Calculations on WMo2 (P4/nmm) (on the lattice of TaMo2) with LAK yield a density of states within about 0.2 eV of the Fermi energy of 0.490 states/eV per atom. Calculations on Sc2AlN3 (I4/mmm) (+2.25% uniaxial strain along [001], other dimensions held) with GW (G₀W₀@r2SCAN) yield a theoretical E_gap of 1.47 eV. Calculations on SbScO3 (R3m) with HISS (remark: doubtful) yield an orientationally averaged effective hole mass (harmonic average) of 1.811 m₀. Calculations on MnAl2 (P6/mmm) with DFT (LDA) (remark: not the ground state) yield a total magnetic moment per atom of 0.83 μB per atom.